DFT results

Task: estimate the MACE-MPA-0 (machine-learned potential) result for CuO3Pt [Cmmm].
Answer: VRH shear modulus G 39.79 GPa, isotropic Young's modulus in the Voigt–Reuss–Hill (VRH) scheme 109.1 GPa, isotropic Poisson ratio (VRH) 0.371, isotropic aggregate VP 4.598 km s⁻¹, transverse acoustic velocity vT in polycrystalline form 2.084 km s⁻¹ and θD from the mean sound velocity 313.5 K

Task: estimate the PET-OMat-S (machine-learned potential) result for N6Ta5Zr3 [C2/m] (using the Ta5Nb3N6 cell parameters).
Answer: VRH shear modulus G 152.5 GPa, isotropic Young's modulus in the Voigt–Reuss–Hill (VRH) scheme 393.3 GPa, isotropic Poisson ratio (VRH) 0.290, isotropic aggregate VP 6.443 km s⁻¹, transverse acoustic velocity vT in polycrystalline form 3.505 km s⁻¹ and θD from the mean sound velocity 507.5 K

Q: What does PET-OMat-S (machine-learned potential) give for Mg3Hg2S4Te [Imm2]?
A: The VRH shear modulus G is 16.12 GPa, the isotropic Young's modulus in the Voigt–Reuss–Hill (VRH) scheme is 43.49 GPa, the isotropic Poisson ratio (VRH) is 0.349, the isotropic aggregate VP is 3.892 km s⁻¹, the transverse acoustic velocity vT in polycrystalline form is 1.875 km s⁻¹ and the θD from the mean sound velocity is 210.7 K.

Task: estimate the MACE-MPA-0 (machine-learned potential) result for AlTa5 [Cmmm].
Answer: VRH shear modulus G 51.14 GPa, isotropic Young's modulus in the Voigt–Reuss–Hill (VRH) scheme 140.5 GPa, isotropic Poisson ratio (VRH) 0.374, isotropic aggregate VP 4.175 km s⁻¹, transverse acoustic velocity vT in polycrystalline form 1.874 km s⁻¹ and θD from the mean sound velocity 241.4 K